First-principles data

Calculations on tetragonal La$_{4}$NS$_{3}$ (#139) with r2SCAN meta-GGA yield a mean Bader charge on lanthanum atoms of 1.62 e, a mean Bader charge on nitrogen atoms of -1.86 e and a mean Bader charge on sulfur atoms of -1.54 e.
Calculations on triclinic C$_{13}$H$_{16}$FN$_{5}$O$_{2}$S$_{2}$ (#2) with r2SCAN+rVV10 yield a mean Bader charge on carbon atoms of 0.24 e, a mean Bader charge on hydrogen atoms of 0.11 e, a mean Bader charge on oxygen atoms of -1.39 e, a mean Bader charge on nitrogen atoms of -1.03 e, a mean Bader charge on sulfur atoms of 1.84 e and a mean Bader charge on fluorine atoms of -0.69 e.
With r2SCAN meta-GGA, we obtain for tetragonal CoAg$_{3}$Zn$_{4}$ (#123) a mean Bader charge on cobalt atoms of -0.11 e, a mean Bader charge on silver atoms of -0.27 e and a mean Bader charge on zinc atoms of 0.23 e.
Calculations on Y3AsSe6 (Cmc21) with r2SCAN+rVV10 yield a mean Bader charge on yttrium atoms of 1.96 e, a mean Bader charge on arsenic atoms of 0.63 e and a mean Bader charge on selenium atoms of -1.09 e.